Calculated properties

Formula  Space group  System  Functional  Remark  Result
amorphous oxide with a metal composition of In:Ga:Zn = 1:4:1  -  Ga atom (neighbours O at 1.88, 1.89 and 1.93 Å; H at 1.53 Å; nearest metal Ga at 2.87 Å; 1.53 Å from the defect) at an O vacancy holding one H (charge -1; as H on metal; the missing O was bonded to 3 Ga; nearest metals Ga at 1.7 Å, Ga at 1.7 Å, Ga at 1.7 Å, Ga at 3.5 Å and Ga at 3.7 Å)  LAK ΔSCF on r2SCAN geometries  not checked against measurements; a learned potential made the glass; metals trap two of the electrons, and in HSE06 such forms are almost never as stable as charge +1; without the cell's charged background, about 0.2 eV higher per unit of positive charge  Ga 2p chemical shift in binding energy, referenced to the average of all Ga sites in the defect-free film -0.68 eV
amorphous ternary oxide containing gallium and zinc in a mole ratio of 1 to 2  -  Ga atom (with a share of the trapped electrons; neighbours O at 1.86, 1.87 and 1.99 Å; nearest metal Zn at 2.44 Å; 2.39 Å from the defect) at interstitial H (charge -1; as a hydroxyl; nearest metals Ga at 2.4 Å, Zn at 2.5 Å, Zn at 2.5 Å, Zn at 2.7 Å and Zn at 2.7 Å)  r2SCAN ΔSCF  not checked against measurements; a learned potential made the glass; metals trap two of the electrons, and in HSE06 such forms are almost never as stable as charge +1; includes a lasting rearrangement of the glass; without the cell's charged background, about 0.2 eV higher per unit of positive charge  Ga 2p chemical shift in binding energy, referenced to the average of all Ga sites in the defect-free film -0.55 eV
amorphous In-Ga-Zn oxide (In:Ga:Zn = 1:1:2)  -  Ga atom (with a share of the trapped electrons; neighbours O at 1.88, 1.89 and 1.90 Å; nearest metal In at 2.67 Å; 1.61 Å from the defect) at an O vacancy (charge 0; the missing O was bonded to 1 In, 1 Ga and 2 Zn; nearest metals Ga at 1.6 Å, In at 1.6 Å, Zn at 2.7 Å, Zn at 2.9 Å and Ga at 3.1 Å)  HSE06 ΔSCF on r2SCAN geometries  not checked against measurements; a learned potential made the glass  Ga 2p chemical shift in binding energy, referenced to the average of all Ga sites in the defect-free film -0.42 eV
amorphous oxide with a metal composition of In:Ga:Zn = 3:2:1  -  Ga atom (neighbours O at 1.84, 1.84 and 1.95 Å; H at 1.60 Å; nearest metal Zn at 2.83 Å; 1.6 Å from the defect) at an O vacancy holding one H (charge +1; as H on metal; the missing O was bonded to 1 In, 1 Ga and 2 Zn; nearest metals Ga at 1.9 Å, Zn at 2.3 Å, In at 2.5 Å, Zn at 2.6 Å and Ga at 3.2 Å)  r2SCAN ΔSCF  not checked against measurements; a learned potential made the glass; includes a lasting rearrangement of the glass; without the cell's charged background, about 0.2 eV higher per unit of positive charge  Ga 2p chemical shift in binding energy, referenced to the average of all Ga sites in the defect-free film 0.46 eV
amorphous Ga-Zn oxide (Ga:Zn = 5:1)  -  Ga atom (with a share of the trapped electrons; neighbours O at 1.88, 1.90 and 1.97 Å; nearest metal Ga at 2.49 Å; 1.21 Å from the defect) at an O vacancy (charge 0; the missing O was bonded to 3 Ga; nearest metals Ga at 1.2 Å, Ga at 1.7 Å, Ga at 2.6 Å, Ga at 3.1 Å and Ga at 3.1 Å)  r2SCAN ΔSCF  not checked against measurements; a learned potential made the glass; includes a lasting rearrangement of the glass  Ga 2p chemical shift in binding energy, referenced to the average of all Ga sites in the defect-free film -0.27 eV
amorphous ternary oxide containing indium and gallium in a mole ratio of 1 to 2  -  Ga atom (neighbours O at 1.81, 1.89 and 1.92 Å; H at 1.54 Å; nearest metal Ga at 2.93 Å; 1.54 Å from the defect) at an O vacancy with two H 3.5 and 4.1 Å away (charge 0; as two H on metals; the missing O was bonded to 1 In and 2 Ga; the metals nearest to the vacant site are Ga at 2.0 Å, In at 2.0 Å, Ga at 2.3 Å, In at 3.0 Å and In at 3.5 Å)  r2SCAN ΔSCF  not checked against measurements; a learned potential made the glass  Ga 2p chemical shift in binding energy, referenced to the average of all Ga sites in the defect-free film -0.18 eV
amorphous oxide with a metal composition of In:Ga:Zn = 1:2:1  -  Ga atom (with a share of the trapped electrons; neighbours O at 1.88, 1.97 and 2.03 Å; nearest metal Zn at 2.71 Å; 1.57 Å from the defect) at an O vacancy (charge 0; the missing O was bonded to 1 In, 1 Ga and 1 Zn; nearest metals Ga at 1.6 Å, Zn at 1.8 Å, In at 2.5 Å, Zn at 3.2 Å and Ga at 3.3 Å)  LAK ΔSCF on r2SCAN geometries  not checked against measurements; a learned potential made the glass  Ga 2p chemical shift in binding energy, referenced to the average of all Ga sites in the defect-free film -0.39 eV
zinc-blende GaAs  F-43m  Si on As's site next to interstitial Li, charge 0, atom: Ga with 1 Si at 2.42 Å, 3 As at 2.46 to 2.52 Å and 1 Li at 2.80 Å, 2.4 Å from the defect  r2SCAN ΔSCF  such values missed their lab check, which had only other elements; one k-point can split like atoms by about 0.3 eV  ΔE_B(Ga 2p) relative to the perfect crystal -0.25 eV; initial-state contribution to the Ga 2p core-level shift relative to the perfect crystal -0.20 eV; screening contribution to the Ga 2p binding-energy shift with respect to the pristine crystal -0.05 eV
amorphous ternary oxide containing indium and gallium in a mole ratio of 2 to 1  -  Ga atom (with a share of the trapped electrons; neighbours O at 1.90, 2.00 and 2.06 Å; H at 1.79 Å; nearest metal In at 2.75 Å; 1.5 Å from the defect) at an O vacancy holding one H (charge -1; as H on metal; the missing O was bonded to 2 In and 1 Ga; nearest metals Ga at 1.5 Å, In at 2.0 Å, In at 2.6 Å, In at 3.2 Å and Ga at 3.2 Å)  HSE06 ΔSCF on r2SCAN geometries  not checked against measurements; a learned potential made the glass; it may ionize in a larger cell; metals trap two of the electrons, and in HSE06 such forms are almost never as stable as charge +1; without the cell's charged background, about 0.2 eV higher per unit of positive charge  Ga 2p chemical shift in binding energy, referenced to the average of all Ga sites in the defect-free film -0.69 eV
amorphous Ga2O3  -  Ga atom (neighbours O at 1.85, 1.92, 1.92, 1.97 and 2.22 Å; nearest metal Ga at 2.95 Å; 3.56 Å from the defect) at an O vacancy (charge +2; the missing O was bonded to 3 Ga; nearest metals Ga at 1.6 Å, Ga at 2.1 Å, Ga at 2.2 Å, Ga at 3.1 Å and Ga at 3.3 Å)  LAK ΔSCF on r2SCAN geometries  not checked against measurements; a learned potential made the glass; includes a lasting rearrangement of the glass; without the cell's charged background, about 0.2 eV higher per unit of positive charge  Ga 2p chemical shift in binding energy, referenced to the average of all Ga sites in the defect-free film 0.31 eV
amorphous In-Ga oxide (In:Ga = 1:1)  -  Ga atom (with a share of the trapped electrons; neighbours O at 1.90, 1.90, 2.02 and 2.18 Å; nearest metal In at 2.65 Å; 1.71 Å from the defect) at an O vacancy with one H 3.3 Å away (charge -1; as H on metal; the missing O was bonded to 1 In and 2 Ga; the metals nearest to the vacant site are In at 1.5 Å, Ga at 1.7 Å, Ga at 2.7 Å, Ga at 3.5 Å and In at 3.7 Å)  r2SCAN ΔSCF  not checked against measurements; a learned potential made the glass; metals trap two of the electrons, and in HSE06 such forms are almost never as stable as charge +1; without the cell's charged background, about 0.2 eV higher per unit of positive charge  Ga 2p chemical shift in binding energy, referenced to the average of all Ga sites in the defect-free film -0.33 eV
a-InGaZnO4 cooled at a rate of 3 × 10¹² K/s  -  metal with a share of the trapped electrons at interstitial H (charge -1; with two electrons trapped on metals)  LAK ΔSCF on r2SCAN geometries  not checked against measurements; a learned potential made the glass; without the cell's charged background, about 0.2 eV higher per unit of positive charge; some sites may ionize in a larger cell; most sites include a lasting rearrangement of the glass; most sites are probably less stable than at charge +1  Ga 2p core-level shift (CLS) averaged over 11 Ga sites and referenced to the mean Ga binding energy in the defect-free film -0.49 eV; minimum Ga 2p core-level binding-energy shift over 11 Ga sites (relative to the Ga mean in the defect-free film) -1.20 eV; Ga 2p core-level binding energy shift relative to the Ga average in the defect-free film (maximum over 11 sites where the atom is Ga) -0.12 eV; Zn 2p core-level shift (CLS) averaged over 6 Zn sites and referenced to the mean Zn binding energy in the defect-free film -0.09 eV; minimum Zn 2p core-level binding-energy shift over 6 Zn sites (relative to the Zn mean in the defect-free film) -0.25 eV; Zn 2p core-level binding energy shift relative to the Zn average in the defect-free film (maximum over 6 sites where the atom is Zn) 0.06 eV
amorphous oxide with a metal composition of In:Ga:Zn = 2:1:1  -  Ga atom (neighbours O at 1.81, 1.83, 1.83 and 1.86 Å; nearest metal Zn at 2.75 Å), undefected host, quenched structure no. 8  LAK ΔSCF on r2SCAN geometries  not checked against measurements; a learned potential made the glass  Ga 2p chemical shift in binding energy, referenced to the average of all Ga sites in the defect-free film -0.48 eV
amorphous ternary oxide containing indium and gallium in a mole ratio of 3 to 1  -  Ga atom (neighbours O at 1.82, 1.85 and 1.87 Å; H at 1.57 Å; nearest metal In at 3.24 Å; 1.57 Å from the defect) at interstitial H (charge -1; as H on metal; nearest metals Ga at 1.6 Å, In at 2.4 Å, In at 3.1 Å, In at 3.3 Å and Ga at 3.6 Å)  r2SCAN ΔSCF  not checked against measurements; a learned potential made the glass; usually not the lowest form at this charge; includes a lasting rearrangement of the glass; without the cell's charged background, about 0.2 eV higher per unit of positive charge  Ga 2p chemical shift in binding energy, referenced to the average of all Ga sites in the defect-free film 0.07 eV
Al2O3 on gallium-terminated (001) GaSb  -  Ga atom (bonded to 1 H at 1.72 Å, 2 O at 1.95 to 2.03 Å and 2 Sb at 2.72 Å; 0.9 Å into the GaSb from the interface) in a stack  HSE06 ΔSCF  atoms' shifts narrowly missed their lab check; one small model of the interface  Ga 2p core-level shift with respect to the mean binding energy in the GaSb interior 0.31 eV
Si3N4/GaN (polar faces)  -  Ga atom (bonded to 4 N at 1.91 to 1.99 Å; 1.9 Å from the defect's centre; 1.3 Å into the GaN from the interface at the N face (000-1) of GaN) at an N dangling bond (backed by three Ga) (charge 0; spin moment 1 μB; 1.0 Å into the GaN from the interface at the N face (000-1) of GaN) in a stack  HSE06 ΔSCF  atoms' shifts narrowly missed their lab check; one small model of the interface; the mean of any spin-split line  defect-induced shift in the Ga 2p binding energy of the same atom -0.10 eV
Al2O3 layer on the (0001) surface of GaN  -  Ga atom (bonded to 1 O at 1.89 Å and 3 N at 1.95 to 1.96 Å; 2.3 Å from the defect's centre; 0.7 Å into the GaN from the interface at the Ga face (0001) of GaN) at interstitial H (charge +1; 2.2 Å into the GaN from the interface at the Ga face (0001) of GaN) in a stack  PBEsol ΔSCF on HSE06 geometries  atoms' shifts narrowly missed their lab check; one small model of the interface; the glass has partly ordered  E_B(Ga 2p) − ⟨E_B⟩(Ga 2p inside defect-free GaN) 0.76 eV; initial-state component of the Ga 2p binding-energy shift, referenced to the average peak position inside the pristine GaN 0.49 eV; contribution of final-state effects to the gallium 2p XPS peak shift from the mean position inside the GaN without the defect 0.27 eV
amorphous In-Ga-Zn oxide (In:Ga:Zn = 3:1:1)  -  Ga atom (with a share of the trapped electrons; neighbours O at 1.89, 1.89 and 1.93 Å; nearest metal Ga at 2.45 Å; 4.5 Å from the defect) at interstitial H (charge -1; as a hydroxyl; nearest metals Zn at 2.5 Å, In at 2.6 Å, In at 2.6 Å, Ga at 2.6 Å and In at 2.9 Å)  HSE06 ΔSCF on r2SCAN geometries  not checked against measurements; a learned potential made the glass; metals trap two of the electrons, and in HSE06 such forms are almost never as stable as charge +1; includes a lasting rearrangement of the glass; without the cell's charged background, about 0.2 eV higher per unit of positive charge  Ga 2p chemical shift in binding energy, referenced to the average of all Ga sites in the defect-free film -0.49 eV
amorphous oxide with a metal composition of In:Ga:Zn = 3:1:2  -  nearest metal to an H on metal at an O vacancy holding one H (charge -1; with two electrons trapped on metals)  LAK ΔSCF on r2SCAN geometries  not checked against measurements; a learned potential made the glass; without the cell's charged background, about 0.2 eV higher per unit of positive charge; most sites may ionize in a larger cell; most sites are probably less stable than at charge +1  Ga 2p core-level shift (CLS) averaged over 4 Ga sites and referenced to the mean Ga binding energy in the defect-free film 0.00 eV; minimum Ga 2p core-level binding-energy shift over 4 Ga sites (relative to the Ga mean in the defect-free film) -0.27 eV; Ga 2p core-level binding energy shift relative to the Ga average in the defect-free film (maximum over 4 sites where the atom is Ga) 0.50 eV; Zn 2p core-level shift (CLS) averaged over 9 Zn sites and referenced to the mean Zn binding energy in the defect-free film 0.14 eV; minimum Zn 2p core-level binding-energy shift over 9 Zn sites (relative to the Zn mean in the defect-free film) -0.48 eV; Zn 2p core-level binding energy shift relative to the Zn average in the defect-free film (maximum over 9 sites where the atom is Zn) 0.49 eV
amorphous InGaZnO4 capped with amorphous SiO2 (model no. 2)  -  Ga atom (bonded to 4 O at 1.82 to 1.89 Å; 3.7 Å from the defect's centre; 1.5 Å into the amorphous InGaZnO4 from the interface) at C on O's site with added F (charge +5; 4.4 Å into the amorphous InGaZnO4 from the interface) in a stack  HSE06 ΔSCF  atoms' shifts narrowly missed their lab check; one small model of the interface; includes a wider rearrangement of the stack; an unsure alignment; atoms move off their sites  ΔBE(Ga 2p) vs. the interior mean of defect-free amorphous InGaZnO4 1.58 eV
amorphous In-Ga-Zn oxide (In:Ga:Zn = 2:1:2)  -  Ga atom (neighbours O at 1.90, 1.91, 1.93, 1.94 and 2.04 Å; nearest metal Zn at 3.06 Å), defect-free, quenched sample 7  HSE06 ΔSCF on r2SCAN geometries  not checked against measurements; a learned potential made the glass  Ga 2p chemical shift in binding energy, referenced to the average of all Ga sites in the defect-free film -0.41 eV
amorphous ternary oxide containing gallium and zinc in a mole ratio of 2 to 1  -  Ga atom (with a share of the trapped electrons; neighbours O at 1.86, 1.88 and 1.90 Å; nearest metal Ga at 2.43 Å; 4.04 Å from the defect) at interstitial H (charge -1; as a hydroxyl; nearest metals Ga at 2.5 Å, Ga at 2.5 Å, Ga at 2.6 Å, Ga at 3.0 Å and Ga at 3.1 Å)  HSE06 ΔSCF on r2SCAN geometries  not checked against measurements; a learned potential made the glass; metals trap two of the electrons; includes a lasting rearrangement of the glass; without the cell's charged background, about 0.2 eV higher per unit of positive charge  Ga 2p chemical shift in binding energy, referenced to the average of all Ga sites in the defect-free film -0.53 eV
Al2O3 layer on the (0001) surface of Al0.25Ga0.75N  -  Ga atom (bonded to 1 O at 1.84 Å and 3 N at 1.94 Å; bonded to the added O; 1.1 Å into the Al0.25Ga0.75N from the interface at the Ga face (0001) of Al0.25Ga0.75N) at a Ga dangling bond (backed by three N) with added OH (charge 0; 0.3 Å into the amorphous Al2O3 from the interface at the Ga face (0001) of Al0.25Ga0.75N) in a stack  HSE06 ΔSCF  atoms' shifts narrowly missed their lab check; one small model of the interface; the glass has partly ordered  E_B(Ga 2p) − ⟨E_B⟩(Ga 2p inside defect-free Al0.25Ga0.75N) 0.23 eV
Si3N4/Al0.25Ga0.75N (polar faces)  -  Ga atom (bonded to 4 N at 1.84 to 1.97 Å; 1.8 Å from the defect's centre; 1.5 Å into the Al0.25Ga0.75N from the interface at the N face (000-1) of Al0.25Ga0.75N) at an N dangling bond (backed by three Ga) (charge -1; 1.0 Å into the Al0.25Ga0.75N from the interface at the N face (000-1) of Al0.25Ga0.75N) in a stack  r2SCAN ΔSCF on HSE06 geometries  atoms' shifts narrowly missed their lab check; one small model of the interface  defect-induced shift in the Ga 2p binding energy of the same atom -0.95 eV
amorphous HfO2/amorphous InGaZn4O7 heterostructure  -  Ga atom (bonded to 6 O at 1.89 to 2.29 Å; 3.3 Å from the defect's centre; 0.2 Å into the amorphous InGaZn4O7 from the interface) at an O vacancy with added NH (charge +6; 1.6 Å into the amorphous InGaZn4O7 from the interface) in a stack  r2SCAN ΔSCF on HSE06 geometries  atoms' shifts narrowly missed their lab check; one small model of the interface; includes a wider rearrangement of the stack; an unsure alignment; atoms move off their sites; the passivant doesn't stay bonded at the defect  defect-induced shift in the Ga 2p binding energy of the same atom 0.46 eV
amorphous Ga-Zn oxide (Ga:Zn = 1:1)  -  nearest metal to an H on metal at an O vacancy holding one H (charge +1)  HSE06 ΔSCF on r2SCAN geometries  not checked against measurements; a learned potential made the glass; without the cell's charged background, about 0.2 eV higher per unit of positive charge  Ga 2p core-level shift (CLS) averaged over 14 Ga sites and referenced to the mean Ga binding energy in the defect-free film 0.25 eV; minimum Ga 2p core-level binding-energy shift over 14 Ga sites (relative to the Ga mean in the defect-free film) -0.22 eV; Ga 2p core-level binding energy shift relative to the Ga average in the defect-free film (maximum over 14 sites where the atom is Ga) 0.58 eV
HfZrO4 (HZO)  #7  (C_O–Ga_Hf) defect complex, polar orthorhombic phase, Hf and Zr in alternate (001) planes, charge +3, on the O site with 2 Zr at 2.04 to 2.16 Å and 1 Hf at 2.13 Å, atom: Ga with 4 O at 1.83 to 2.16 Å and 1 C at 1.94 Å, part of the defect  HSE06 ΔSCF on r2SCAN geometries  such values missed their lab check, which had only other elements  Ga 2p core-level binding energy shift relative to substitutional Ga on the Hf site in charge state -1 0.02 eV
hexagonal gallium nitride  -  (Ca_Ga–Vac_N) defect complex, charge +2, atom: Ga with 3 N at 1.86 to 1.87 Å, 2.4 Å from the defect  PBEsol ΔSCF on r2SCAN geometries  such values missed their lab check, which had only other elements  ΔE_B(Ga 2p) relative to the perfect crystal 1.59 eV
amorphous In-Ga-Zn oxide (In:Ga:Zn = 2:1:3)  -  metal with a share of the trapped electrons at interstitial H (charge -1; with two electrons trapped on metals)  r2SCAN ΔSCF  not checked against measurements; a learned potential made the glass; without the cell's charged background, about 0.2 eV higher per unit of positive charge; some sites may ionize in a larger cell; most sites include a lasting rearrangement of the glass; most sites are probably less stable than at charge +1  Ga 2p core-level shift (CLS) averaged over 5 Ga sites and referenced to the mean Ga binding energy in the defect-free film -0.40 eV; minimum Ga 2p core-level binding-energy shift over 5 Ga sites (relative to the Ga mean in the defect-free film) -0.71 eV; Ga 2p core-level binding energy shift relative to the Ga average in the defect-free film (maximum over 5 sites where the atom is Ga) -0.24 eV
amorphous In-Ga-Zn oxide (In:Ga:Zn = 2:3:1)  -  Ga atom (with a share of the trapped electrons; neighbours O at 1.87, 1.88 and 1.97 Å; nearest metal In at 2.67 Å; 1.79 Å from the defect) at an O vacancy holding one H (charge -1; as H on metal; the missing O was bonded to 1 In and 2 Ga; nearest metals In at 1.8 Å, Ga at 1.8 Å, Ga at 2.4 Å, Zn at 2.8 Å and In at 2.9 Å)  LAK ΔSCF on r2SCAN geometries  not checked against measurements; a learned potential made the glass; metals trap two of the electrons, and in HSE06 such forms are almost never as stable as charge +1; without the cell's charged background, about 0.2 eV higher per unit of positive charge  Ga 2p chemical shift in binding energy, referenced to the average of all Ga sites in the defect-free film -0.24 eV
zinc blende gallium phosphide  #216  (Vac_P–H_i) defect complex, charge +2, atom: Ga with 1 H at 1.63 Å and 3 P at 2.36 Å, 1.6 Å from the defect  r2SCAN ΔSCF  such values missed their lab check, which had only other elements; one k-point can split like atoms by about 0.3 eV  ΔE_B(Ga 2p) relative to the perfect crystal 0.48 eV; initial-state contribution to the Ga 2p core-level shift relative to the perfect crystal 0.43 eV; screening contribution to the Ga 2p binding-energy shift with respect to the pristine crystal 0.05 eV
amorphous oxide with a metal composition of In:Ga:Zn = 1:3:6  -  Ga atom (neighbours O at 1.82, 1.85, 1.85 and 1.95 Å; nearest metal In at 3.05 Å), undefected host, quenched structure no. 8  HSE06 ΔSCF on r2SCAN geometries  not checked against measurements; a learned potential made the glass  Ga 2p chemical shift in binding energy, referenced to the average of all Ga sites in the defect-free film 0.19 eV